Computed values

HLE16 predicts that SrAcInO4 (space group I4mm) has an average electron effective mass of 0.41 m_e.
TASK gives InMgF3 (space group Pm-3m) an average electron effective mass of 0.45 m_e.
WC predicts that LiHfPtTl (space group F-43m) has an average electron effective mass of 1.22 m_e.
PBEsol gives Y3BiO7 (space group Cmcm) an average electron effective mass of 0.60 m_e.
PBEsol+D3(BJ) gives Rb2Ca2SbBi (space group P4mm) an average electron effective mass of 0.20 m_e.
r2SCAN predicts that Ga2TaNbO8 (space group P2) (remark: doubtful) has an average electron effective mass of 1.19 m_e.
rev-vdW-DF2 predicts that Cd5ZnSe2S2Te2 (space group Cm) has an average electron effective mass of 0.06 m_e.
rev-vdW-DF2 predicts that ordered Rb0.5K0.5AuSe0.5S0.5 (space group Amm2) has an average electron effective mass of 0.40 m_e.
PBEsol gives CdZn5S4Te2 (space group Cm) an average electron effective mass of 0.13 m_e.
N12-SX predicts that KRbNaBiF6 (space group F-43m) has an average electron effective mass of 1.34 m_e.
PBEsol predicts that IrBiS (space group Pca2_1) has an average electron effective mass of 0.87 m_e.
PBEsol predicts that ordered In0.4Al0.6P (space group Imm2) has an average electron effective mass of 0.33 m_e.
r²SCAN+D3(BJ) gives AlPS4 (space group I-4) an average electron effective mass of 0.78 m_e.
LDA predicts that Ba2AgO2F (space group R-3m) has an average electron effective mass of 0.88 m_e.
r2SCAN gives ordered SrBr0.5Cl1.5 (space group P-4m2) an average electron effective mass of 0.38 m_e.
PBEsol predicts that YSbO4 (space group Cmmm) has an average electron effective mass of 0.31 m_e.
HLE17 gives KBa2BiO5 (space group Immm) an average electron effective mass of 1.19 m_e.
r²SCAN+D3(BJ) predicts that HgSc4As4S (space group R3m) has an average electron effective mass of 0.42 m_e.
rVV10 predicts that HfSn3S4Se4 (space group P3m1) (remark: doubtful: the gap is so narrow that the bands may be inverted) has an average electron effective mass of 0.53 m_e.
HSE06 gives KLiAgVTe4 (space group I-4) an average electron effective mass of 0.49 m_e.
TASK gives GaTaO4 (space group Cmmm) an average electron effective mass of 0.72 m_e.
r2SCAN predicts that MgGeO3 (space group C2/m) has an average electron effective mass of 0.36 m_e.
AK13 gives CrAlF6 (space group R-3) an average electron effective mass of 3.01 m_e.
LDA predicts that ordered Sc0.5Al0.5N (space group R3m) (fixed GaAlN2 cell) has an average electron effective mass of 1.10 m_e.